Task: estimate the TASK result for near-interface oxygen vacancy in a-La2O3/a-SiO2 (3.1 Å into the a-La2O3 from interface 1) (remark: one site in one model; a lower structure may be missing; the same calculation in HSE06 missed its lab check).
Answer: ε(+2/+1) − E_VBM, a-La2O3 3.49 eV

Q: What does TASK give for near-interface oxygen vacancy in a-La2O3/a-HfO2 (layer: amorphous HfO2, distance from interface 2: 3.2 Å, bonded atoms: 3 Hf) (remark: one site in one model; a metastable level in HSE06; the same calculation in HSE06 missed its lab check)?
A: The ε(+1/0) − E_VBM, a-La2O3 is 3.26 eV.